zircon-type hafnium silicate, V_{Hf} center, lowest-energy configuration for each charge state / DFT (r2SCAN) (remark: not checked against measurements) / lowest principal elastic dipole moment at charge 0 (positive sign: defect expands the lattice): -3.3 eV / intermediate eigenvalue of the elastic dipole tensor in charge state 0 (positive for lattice expansion): 7.2 eV / largest principal value of the elastic dipole tensor in charge state 0 (positive for lattice expansion): 9.2 eV